AlB2-type MgB2, Zn substituting for Mg, 1 in every 24 substituted; DFT-PBEsol; density of states within about 0.4 eV of the Fermi energy: 0.217 states/eV per atom
A15 V3Sn, Pd substituting for Sn, 1 in every 8 substituted; WC (remark: doubtful: it includes the strain energy of another functional's geometry); substitutional energy: 0.15 eV
InGa4P2As3 (No. 119); DFT-PBEsol; bulk elastic modulus: 71 GPa
ScZr4 (No. 12), neutral interstitial H, cell size N_atoms = 30; hybrid DFT (HSE06); density of states within about 0.4 eV of the Fermi energy: 1.103 states/eV per atom